rev-vdW-DF2 gives a nanosheet of Ge2SbBiSe5 (two layers, turned 180°, Se over a deeper Se) a lattice parameter along the a axis of 4.046 Å, an avg. NN distance rNN of 2.824 Å, a height difference Δz between the highest and lowest atoms of 29.84 Å and a vertical separation of the two layer centers of 16.32 Å.
PBE+D3(BJ) predicts that a nanosheet of CaCl2 has a lattice parameter along the a axis of 4.071 Å, an avg. NN distance rNN of 2.745 Å and a height difference Δz between the highest and lowest atoms of 2.838 Å.